Simulation summary

DFT-HSE06 predicts that AlOF (space group #62) has a calculated band-gap energy of 7.30 eV.
DFT-PBE predicts that HoPdSb (space group #186) has an average volume per atom of 22.5 Å^3/atom.
DFT-r2SCAN gives K2MnTe2 (space group Ibam) a density of 3.54 g/cm³, a ΔE vs. competing phases of -39 meV per atom and an E_coh of 2.99 eV per atom.
DFT-r2SCAN predicts that LuTi3 (space group #194) has an enthalpy of formation of 0.13 eV per atom.
DFT-r2SCAN predicts that Ga(NH3)H3 (space group Pmn21) has a density of 1.65 g/cm³, a ΔE vs. competing phases of 7 meV per atom and an E_coh of 2.87 eV per atom.
DFT-r2SCAN predicts that LiPtZn2 (space group #225) has a modulus of elasticity in shear of 32 GPa and a modulus of elasticity of 89 GPa.
DFT-HSE06 gives Pt2AlIBr6 (space group #2) a calculated direct band gap of 2.22 eV.
DFT-r2SCAN gives ZrMn6Sn4Ge2 (space group #191) an enthalpy of formation of -0.10 eV per atom.
DFT-r2SCAN gives EuSn(BO3)2 (space group #148) an enthalpy of formation of -2.59 eV per atom.
DFT-r2SCAN predicts that K3Be4As4 (space group #187) has a magnetic moment of 0.00 μB per atom.
DFT-PBE gives LiBeB (space group #11) a density of 1.42 g/cm³, a ΔE vs. competing phases of -13 meV per atom, an E_coh of 3.99 eV per atom and a total DOS at the Fermi energy of 0.11 per eV per atom.
DFT-HSE06 predicts that CsBi2O5F (space group #109) has a calculated band-gap energy of 0.91 eV.
DFT-HSE06 predicts that cubic K2HfCl6 has a calculated band-gap energy of 5.33 eV.
r2SCAN+U predicts that MnFeF6 (space group #13) has a calculated direct band gap of 0.98 eV.
r2SCAN+U predicts that Cr2VO6 (space group P21) has an enthalpy of formation of -2.24 eV per atom.
G0W0 from r2SCAN (with r2SCAN's spin-orbit coupling added) predicts that LuOBr (space group #129) has a calculated E_g^dir (G0W0+SOC) of 6.49 eV and a calculated offset of the smallest direct gap above the band gap in G0W0 with SOC of 0.11 eV.